{"compound": "Sc₄Pd₂CuIn", "space_group": "R3̄m", "method": "GGA-PBEsol", "near-Fermi-level density of states (DOS, window half-width ≈ 0.2 eV) [states/eV per atom]": 0.635, "VRH shear modulus G [GPa]": 36.68, "Hill Young's modulus EH [GPa]": 98.49, "second-order elastic constant C11 [GPa]": 157.2, "second-order elastic constant C12 [GPa]": 87.65, "second-order elastic constant C13 [GPa]": 69.51}
{"compound": "Ti₄CuGa₅", "space_group": "P4/m", "system": "(101) face, t_film = 13.1 Å", "method": "optB88-vdW", "near-Fermi-level density of states (DOS, window half-width ≈ 0.2 eV) [states/eV per atom]": 0.752}